HfZrO4 (P-4m2), +0.5% biaxial strain in the (001) plane by WC → energy relative to the unstrained cell 0.883 meV/atom, mean in-plane stress, positive in tension 2.880 GPa
ScAlO3 (R32) by PBEsol (remark: doubtful) → hole mass (harmonic mean over directions) 1.732 m_e